As incorporated on the F sublattice in cubic calcium fluoride was studied in DD-RSH-CAM, where its nearest-neighbour As–Ca distance, charge state -2 equals 2.62 Å and its As dopant offset from the lattice site at q = -2 equals 0.90 Å.